Simulation summary

Formula & Space group & System & Functional & Remark & Result \\
\hline
hydroxylated wurtzite ZnO(0001) (5.6 bridging OH per nm²) with adsorbed PH$_{3}$ & - & molecular adsorption, coverage 0.92 nm⁻² & r2SCAN+rVV10 & not checked against measurements; the slab has an unscreened polarization field; a bond of the surface opens & adsorption energy, defined as E(adsorbate/surface) − E(surface) − E(free adsorbate) -0.49 eV \\
the reaction W(N(CH3)2)* → W* + N(CH3)2* on W(110) & - & - & rev-vdW-DF2 & this method missed its lab check & activation energy from the adsorbed reactant 0.60 eV \\
the aqueous cleavage of the Si-Si bond of SiH2(OH)-SiH(SiH3)2 (a cluster model of silicon) by water & - & 3 further explicit waters, in pure water, an alternative to the lowest path found, associative path & DLPNO-CCSD(T)/CBS//B3LYP-D4 plus ωB97M-V/SMD solvation & this method missed its lab check & ΔG‡ at 25 °C (maximum rise in G from the reactants or any prior minimum) 100.2 kJ mol⁻¹ \\
BiCl + O channel of gas-phase BiOCl dissociation & - & - & PBE0-D3(BJ)//ωB97X-D3(BJ) & not checked against measurements & ΔE$_{diss}$(0 K) 3.24 eV \\
reaction Mo(N(CH3)2)(NH)* → Mo(HN(CH3)2)N* on Mo/N-terminated β-Mo2N(001) & - & - & harmonic transition-state theory on r2SCAN+rVV10//rev-vdW-DF2 & the same calculation in rev-vdW-DF2 missed its lab check on barriers & log10 of the rate constant of the forward reaction in s⁻¹ at 200 °C -9.9; log10 of the rate constant of the forward reaction in s⁻¹ at 300 °C -5.7; log10 of the rate constant of the forward reaction in s⁻¹ at 400 °C -2.7 \\
*CH$_{3}$NCCH + *O → *CH$_{2}$NCCH + *OH on Ru(10$\bar{1}$1) & - & - & harmonic transition-state theory on RPBE//rev-vdW-DF2 & - & log10 of the forward reaction rate per site in s⁻¹ at unit coverages and 200 °C -4.3; log10 of the forward reaction rate per site in s⁻¹ at unit coverages and 300 °C -1.4; log10 of the forward reaction rate per site in s⁻¹ at unit coverages and 400 °C 0.7; log10 of the backward rate constant in site⁻¹ s⁻¹ at 300 °C and unit coverages 5.4 \\
monoclinic HfO2 & P21/c & S on O's site, on the O site with 3 Hf neighbours at a mean 2.08 Å, net spin 0 μB at charge +8 and 1 μB at charge +7 & DFT (r2SCAN) & it has rearranged away from the named sites; the same atoms are lower as another defect; one charge is never the lowest (negative U); an unsure charge correction; one vibration describes it poorly; such values missed their lab check & effective mode energy in charge state +8, one-dimensional +8/+7 configuration coordinate 36 meV; S (q = +7, from the q = +8 geometry) 99; effective mode energy in charge state +7, one-dimensional +8/+7 configuration coordinate 26 meV \\
alpha-Al$_{2}$O$_{3}$ & R$\bar{3}$c, rhombohedral & Rh at an interstitial site, M$_{tot}$ = 1 μ_B at q = +2, M$_{tot}$ = 2 μ_B at q = +1 & DD-r2SCAN & such values missed their lab check & ΔE$_{rel}$ at q = +2, initial geometry q = +1 1.65 eV; S (q = +2, from the q = +1 geometry) 21; effective mode energy in charge state +2, one-dimensional +2/+1 configuration coordinate 72 meV; ΔE$_{rel}$ at q = +1, initial geometry q = +2 1.78 eV; S (q = +1, from the q = +2 geometry) 23; effective mode energy in charge state +1, one-dimensional +2/+1 configuration coordinate 70 meV \\
CH$_{3}$F on the Si-terminated PtSi(011) surface (axes b < a < c) & - & - & optB88-vdW//rev-vdW-DF2 & the same calculation in rev-vdW-DF2 missed its lab check on binding energies & harmonic free energy of adsorption at 10 Pa and 200 °C 0.70 eV; harmonic free energy of adsorption at 10 Pa and 300 °C 0.88 eV; harmonic free energy of adsorption at 10 Pa and 400 °C 1.06 eV \\
monoclinic P21/c HfO$_{2}$ with 3.12% cation-site Ba doping and 1.56% of O sites vacant for charge compensation & - & in-plane cell vectors of the polar phase's (111) plane scaled by +1% biaxial strain, own orientation of lowest energy, one special quasi-random Hf$_{31}$BaO$_{63}$ cell & DFT (PBEsol) & not checked against measurements & direction-averaged clamped-strain static permittivity 19.4; static κ normal to the film at fixed strain, with the long axis about 55° and the 2-fold axis about 55° off the film normal and the normal in the obtuse angle 21.2; average high-frequency dielectric constant ε$_{∞}$ 5.12; smallest principal value of ε$_{r}$^S (static) 16.6; intermediate principal low-frequency dielectric constant at constant strain, ionic plus electronic 20.3; maximum principal static dielectric constant, strain-clamped 21.4 \\
O interstitial near the amorphous Al$_{2}$O$_{3}$/amorphous InGaZnO$_{4}$ interface & - & 2.3 Å into the amorphous Al2O3 from interface 1, bonded to 1 Al + 1 In + 1 O at charge +1, bonded to 2 Al + 1 In at charge -2 & HISS & one site in one model; includes a wider rearrangement of the stack; the defect moves or rebonds away from this site; not converged with the cell's size; the same calculation in HSE06 missed its lab check & disproportionation energy U_eff for 2 D^q → D^(q+1) + D^(q−1), q = 0 0.81 eV; disproportionation energy U_eff for 2 D^q → D^(q+1) + D^(q−1), q = -1 -0.59 eV \\
4H-SiC & - & Cd-on-C substitution, substitutional site 2b, coordination number 4 with Si ligands, mean bond length at the site 1.88 Å & DFT (r2SCAN) & - & Bader charge of the Cd atom in charge state +4 0.00 e; Bader charge of the Cd atom in charge state +3 -0.22 e; Bader charge of the Cd atom in charge state -1 -0.97 e \\
dissociative (e,2e) reaction of gas-phase MoO$_{2}$S leading to neutral MoOS and the O⁺ ion & - & - & r2SCAN-D4//ωB97X-D3(BJ) & not checked against measurements & thermodynamic threshold (T = 0 K) 19.71 eV \\
IrSi & Pnma & H migration by the interstitial mechanism, at the highest saddle for diffusion in three dimensions, H next to 1 Ir and 2 Si & DFT (r2SCAN) & rough, from a coarse k-mesh & Ω$_{rel}$ 3.0 Å³ \\
the gas-phase reaction GeMeF3 → GeMeF2 + F & - & - & a collision-limit estimate on PBE0-D3(BJ) & not checked against measurements & upper bound on log10(k∞/s⁻¹) at 200 °C -39.7; upper bound on log10(k∞/s⁻¹) at 300 °C -29.7; upper bound on log10(k∞/s⁻¹) at 400 °C -22.6 \\
Cl⁻ formation from gas-phase SeCl$_{3}$⁻ by neutral loss of SeCl$_{2}$ & - & - & ωB97M-V//ωB97X-D3(BJ) & not checked against measurements & ΔE$_{diss}$(0 K) 1.41 eV \\
pair of neutral Pd and Ag atoms in vacuum & - & ΔE = E$_{pair}$ − ΣE_atom, lowest electronic state identified & scalar-relativistic LDA & not checked against measurements & potential energy of interaction with the atoms 1.4 Å apart 37.79 eV; potential energy of interaction with the atoms 1.5 Å apart 23.52 eV; potential energy of interaction with the atoms 1.6 Å apart 14.17 eV; potential energy of interaction with the atoms 1.8 Å apart 4.196 eV; potential energy of interaction with the atoms 2 Å apart 0.142 eV; potential energy of interaction with the atoms 2.2 Å apart -1.413 eV \\
a-InGaZnO$_{4}$ cooled at a rate of 270 × 10¹² K/s & - & In atom (bonded to 6 O; to 5 O without the defect; 2.63 Å from the defect) at interstitial H (charge +1; as a hydroxyl; nearest metals Zn at 2.4 Å, Zn at 2.5 Å, Zn at 2.6 Å, Ga at 2.6 Å and In at 2.6 Å) & DFT (r2SCAN) & such values missed their lab check, which had only other elements; a learned potential made the glass & ¹¹⁵In quadrupole coupling C_Q (eQV_zz/h) -122 MHz; electric-field-gradient (EFG) asymmetry η 0.87 \\
gaseous TaEt⁺ & - & quartet, rearranged, cation of: ethyltantalum & B2GP-PLYP-D3(BJ)//ωB97X-D3(BJ) & the doublet is spin-contaminated, so the true gap may differ much & doublet-state electronic energy with respect to the quartet state 0.28 eV \\
amorphous SiO2 with 4.1 Si-CH3 per nm² & - & C atom (in C2H6Al; bonded to 3 H and Al; one of 2 alike) of reacted AlMe3 (split into C2H6Al (on O) and CH3 (on Si)), coverage 0.69 per nm² & HSE06 ΔSCF on r2SCAN+rVV10 geometries & its lab check passed, but had no case like this; one small patch, and a learned potential made the glass; other products may be lower & C 1s core-electron binding energy (CEBE) from the adsorbate-free substrate's vacuum level on a scale anchored to one measured line 289.00 eV \\
GaSb & - & Ta at an interstitial site & hybrid DFT (HSE06) & - & shortest Ta–Ga bond length, q = +2 2.76 Å; shortest Ta–Ga bond length, q = +1 2.61 Å; shortest Ta–Ga bond length, q = 0 2.58 Å \\
aqueous half-reaction [Mn(OH)3(H2O)3] + H⁺ + e⁻ ⇌ [Mn(OH)2(H2O)3] + H2O & - & - & LC-ωPBE-D3(BJ)/SMD//B3LYP-D4 with no outer waters & the same calculation in ωB97M-V/SMD missed its lab check; the method's mean absolute error on like measurements is 0.44 V & standard potential E° vs. SHE 0.72 V \\
the reactant complex of the gas-phase ligand exchange PtF6 + AlH3 → PtHF5 + AlH2F & - & triplet & ωB97X-D3(BJ) & - & length of the Pt–F bond that is cleaved in the reaction 2.02 Å; Mayer bond order of the Pt–F bond broken in the reaction 0.40; length of the Al–H bond that is cleaved in the reaction 1.67 Å; Mayer bond order of the Al–H bond broken in the reaction 0.69; Pt-H bond distance (bond that forms during the reaction) 3.94 Å; bond order (Mayer) of the Pt–H bond formed on going from reactants to products 0.00 \\
pair of neutral Ti and Mn atoms in vacuum & - & ΔE = E$_{pair}$ − ΣE_atom, lowest electronic state identified & scalar-relativistic CCSD(T) & not checked against measurements; less sure, as one determinant describes the pair poorly & potential energy of interaction with the atoms 1.3 Å apart 7.336 eV; potential energy of interaction with the atoms 1.4 Å apart 3.479 eV; potential energy of interaction with the atoms 1.5 Å apart 1.840 eV; potential energy of interaction with the atoms 1.6 Å apart 0.870 eV; potential energy of interaction with the atoms 1.8 Å apart 0.270 eV \\
the aqueous cleavage of the Ge-O bond of GeF3-OGe(OH)3 (a cluster model of GeO2) by HCl & - & 3 further explicit waters, etchant at 1 mol/L, its parts already together, associative path & ωB97M-V/SMD//B3LYP-D4 & this method missed its lab check & E$_{el}$(TS4, H transfer) − E$_{el}$(separated reactants) -91.9 kJ mol⁻¹; electronic energy change from the separate reactants to the fourth intermediate (adduct) -99.3 kJ mol⁻¹; electronic energy of the 5th TS (Ge-O bond breaks) minus the sum of the electronic energies of the isolated reactants -88.8 kJ mol⁻¹; electronic energy of the post-reaction complex with respect to the separated reactants -96.2 kJ mol⁻¹ \\
La-doped wurtzite Al$_{0.67}$Sc$_{0.33}$N with La on 4.17% of cation sites & - & zero external stress, random alloy modelled by one Al$_{30}$Sc$_{16}$La$_{2}$N$_{48}$ SQS & DFT (r2SCAN) & not checked against measurements & lattice parameter a 3.300 Å; lattice parameter c 5.058 Å \\
the gas-phase dissociation Ru(dmpd)⁻ → Ru⁻ + dmpd & - & dmpd: 2,4-dimethylpentadienyl & ωB97M-V//ωB97X-D3(BJ) & not checked against measurements; an atom's spin-orbit lowering may be too small & ΔE$_{diss}$(0 K) 2.57 eV \\
O vacancy near the interface of monoclinic-phase HfO$_{2}$(001) on an amorphous SiO$_{2}$ layer & - & 4.6 Å deep in the a-SiO$_{2}$ layer measured from interface 2, bonded to 2 Si & TASK & one site in one model; not converged with the cell's size; the same calculation in HSE06 missed its lab check & thermodynamic transition level ε(+2/0) referenced to the valence band maximum of monoclinic HfO$_{2}$ 1.54 eV \\
breaking of the Ge-O bond in a cluster model of GeO$_{2}$, GeCl$_{3}$-OGeH$_{3}$, by aqueous H$_{2}$O$_{2}$ along a pathway that preserves the latter's O-O bond & - & associative attack at 1 molar etchant, with 3 more water molecules included explicitly & LC-ωPBE-D3(BJ)/SMD//B3LYP-D4 & this method missed its lab check; in ωB97M-V/SMD it lies below a neighboring minimum, so is no barrier from that side & Gibbs free energy of TS5 (H transfer) relative to the separated reactants at 25 °C 58.6 kJ mol⁻¹; Gibbs energy of the sixth transition state relative to the separated reactants (H transfer, 25 °C) 57.0 kJ/mol \\
clean (111) surface of iridium & - & C atom (bonded to H and 2 C, and to Ir of the surface) of intact adsorbed acetylacetone (enol), adsorbate coverage of 0.98 per nm² & PBEsol ΔSCF on r2SCAN+rVV10 geometries & not checked against measurements & core-level C 1s binding-energy shift (relative to C bonded to H and 2 C in gaseous Hacac, after adding the adsorbate-free surface's work function) -0.28 eV \\
aqueous [SnCl3(OH)(H2O)2] & - & octahedral, singlet & B3LYP-D4/C-PCM with 12 explicit outer waters & - & mean length of the Sn–Cl bonds 2.454 Å; Sn–O(H) bond length (avg.) 2.035 Å; mean Sn–O(H2O) bond length 2.152 Å; number of hydrogen bonds accepted from the solute by outer-shell water molecules 5; n$_{HB}$ accepted from outer-shell waters 3 \\
gaseous C2F3⁻ & - & singlet, anion of: trifluorovinyl radical & ωB97X-D3(BJ) & - & minimum C-F bond length 1.363 Å; maximum bond length d$_{max}$(C–F) 1.433 Å; carbon–carbon distance 1.331 Å \\